First-principles data

orthorhombic barium dihydride by HSE06 => theoretical least direct gap 4.41 eV
SrCa3Hf4O12 in Pm by HSE06 => theoretical band gap 6.07 eV
TaVO4 in I4_1md by r²SCAN => formation energy -2.94 eV/atom
LuMoO4 in P-1 by r²SCAN => bulk modulus 112 GPa
LaRu2Al2B in P4/mmm by r²SCAN => magnetic moment 0.00 μB/atom
BeSnAsP in Cc, temperature: 300 by Boltzmann equation in the hybrid HSE06 => mean lattice thermal conductivity at 300 K by the Boltzmann equation in HSE06 30.58 W/(m K), lattice thermal conductivity in its worst direction at 300 K by the Boltzmann equation in HSE06 29.19 W/(m K), ratio of the best direction's lattice thermal conductivity to the worst's at 300 K by the Boltzmann equation in HSE06 1.10, mean width of the phonons, as a share of their frequency, at 300 K by the Boltzmann equation in HSE06 0.40 %, share of the lattice thermal conductivity that is tunnelling between modes at 300 K by the Boltzmann equation in HSE06 0.00 %
zincblende Ge0.5Si0.5 (211) surface by r²SCAN (remark: may be polar) => surface energy 1.41 J/m2
Ca9Fe2N8 in C2/m by r²SCAN => largest atomic moment 1.60 μB, magnetisation 0.00 T, lead of parallel spins over the best other order -60 meV per magnetic atom
ordered ZnTe0.25S0.75 in R3m by HSE06 => theoretical band gap 1.14 eV
Mn2Pd5Sn (110) surface in Pbam by r2SCAN+rVV10 => surface energy 1.84 J/m2
InSbSe in Pnma by r2SCAN+rVV10 => shear modulus 14 GPa, Young's modulus 35 GPa
Nb3GaC in Cmcm by r²SCAN => volume 14.9 Å³/atom